Computed values

single F atom adsorbed on a free-standing β-arsenene monolayer; hybrid DFT (HSE06) (remark: such values missed their lab check); transition level ε(0/−1) measured from the VBM 1.35 eV; transition level ε(0/−1) measured down from the CBM 0.92 eV; (0/-1) charge transition level relative to the vacuum level -4.51 eV
dissociative electron capture by BH2(NCO) in the gas phase giving BH2 + NCO⁻; PBE0-D3(BJ)//ωB97X-D3(BJ) (remark: not checked against measurements); thermochemical threshold E_th(0 K) 2.46 eV